Computed values

Compound; Symmetry; Case; Theory; Remark; Result
[Zn(C₂H₃N₃)₂(H₂O)₄]2+ (solvent: water); -; "octahedral, singlet, ligand bound by 2 ring N, protonated at ring N ×2; ligand, in any protonation state: 1,2,4-triazole"; B3LYP-D4/C-PCM with no outer waters; -; highest vibrational wavenumber in the harmonic approximation 3829 cm^-1
amorphous indium-gallium oxide (3:1 In:Ga); -; "O atom (bonded to 2 In and 2 Ga; 3.93 Å from the defect) at interstitial H (charge -1; as a hydroxyl; nearest metals In at 2.5 Å, In at 2.7 Å, In at 2.7 Å, In at 2.7 Å and In at 2.8 Å)"; r2SCAN; "such values missed their lab check; a learned potential made the glass; it may ionize in a larger cell; metals trap two of the electrons, and in HSE06 such forms are almost never as stable as charge +1"; "¹⁷O quadrupolar coupling constant C_Q 2.68 MHz; EFG asymmetry parameter η 0.54"
C diffusion along the coincidence interface of Rh(111) with O-terminated α-quartz SiO2(0001); -; 13:4 lattice match, 13.9° rotation, strains of -1.5% and -1.5% in SiO₂; PBEsol; "the same calculation in r2SCAN missed its lab check; an idealized interface"; energy change on segregation from the lowest-energy site in bulk Rh (negative if energetically favourable) -0.73 eV
gas-phase dissociative ionization e⁻ + tBuCl → CH3CClCH3⁺ + CH3 + 2 e⁻; -; parent molecule: tert-butyl chloride; PBE0-D3(BJ)//ωB97X-D3(BJ); -; thermodynamic threshold energy at 0 K 10.73 eV
titanium(III) nitride (TiN); Fm3̄m, No. 225; substitutional zinc on the nitrogen site; RPBE on r2SCAN geometries; not checked against measurements; solution energy of Zn relative to bulk Zn and N₂ 6.40 eV
superlattice of alternating rutile TiO₂ and SnO₂ layers in the (110) orientation; -; 2/2 cation-layer stacking, stress-free P1̄ structure, ideal rutile axes, a ≤ b, monodomain, clamped-cell response at 0 K; LDA; "the same calculation in r2SCAN+rVV10 missed its lab check; undoped rutile TiO2 comes out much too soft"; "secant permittivity along the layer normal between ±1 MV/cm 23.5; P(1 MV/cm) − P(0) normal to the layers 1.99 μC/cm2; Wst (1 MV/cm, E ⊥ layers) 0.99 J/cm³"
bare Ru(0001); -; "(cyclopentadienyl)tris(dimethylamido)hafnium adsorbed on a full inhibitor layer of CF3COOH (bound by CF3COOH → C2O2F3* + ½ H2; 6.3 per nm²), less one molecule per cell,, 1.57 nm² cell"; transition-state theory on rev-vdW-DF2//r2SCAN+rVV10; "not checked against measurements; the adsorbed precursor is ionized, so this holds only at about one per cell; with estimated vibrations"; "Arrhenius parameter Ea of molecular desorption at 250 °C 0.67 eV; log10 of the molecular desorption rate constant in s⁻¹ at 150 °C 11.1; log10 of the molecular desorption rate constant in s⁻¹ at 250 °C 12.7"
gaseous SiHBrI; -; name: bromoiodosilyl radical; ωB97X-D3(BJ); -; "Hirshfeld charge of the silicon atom 0.20 e; Hirshfeld charge of the hydrogen atom -0.05 e; Hirshfeld charge of the bromine atom -0.09 e; Hirshfeld charge of the iodine atom -0.05 e; Hirshfeld spin population ρ_spin(Si) 0.67; Hirshfeld spin population ρ_spin(H) 0.07"
SiO₂-covered Si₃N₄; -; "Si atom (bonded to 4 N at 1.74 to 1.80 Å; 6.8 Å into the amorphous Si3N4 from the interface) in a stack"; HSE06; one small model of the interface; q_Si (IAO, ground state) 1.45 e
elementary step AlClI₂* + * → AlI₂* + Cl* on Al₃Ta(110) with Al termination; -; -; optB88-vdW//rev-vdW-DF2; this method puts whole depositions too far uphill; ΔE of reaction with adsorbates at infinite separation 0.41 eV
low-density amorphous InGaZnO₄ (4.75 g/cm³); -; "O atom (bonded to 1 Ga and 2 Zn; 3.80 Å from the defect) at interstitial H (charge +1; as a hydroxyl; nearest metals In at 2.5 Å, In at 2.5 Å, Zn at 2.6 Å, In at 2.7 Å and In at 2.7 Å)"; r2SCAN; "not checked against measurements; a learned potential made the glass; without the cell's charged background, about 0.2 eV higher per unit of positive charge; with the core hole its sign may differ"; "initial-state O 1s core-level shift (CLS) from the mean O binding energy in the defect-free film -0.02 eV; initial-state chemical shift of the O 1s XPS binding energy from the same atom's defect-free value 0.30 eV"
reaction Ru(cyclo[CCHCHCHCHCH])* → Ru* + cyclo[CCHCHCHCHCH]* on Ru/Si-terminated CsCl-type RuSi(110); -; -; harmonic transition-state theory on optB88-vdW//rev-vdW-DF2; the same calculation in rev-vdW-DF2 missed its lab check on barriers; "decadic logarithm of the forward rate coefficient in s⁻¹ at 200 °C 1.7; decadic logarithm of the forward rate coefficient in s⁻¹ at 300 °C 3.6; decadic logarithm of the forward rate coefficient in s⁻¹ at 400 °C 5.0; 300 °C reverse rate constant per site at unit coverages, log10(k/s⁻¹) 8.1"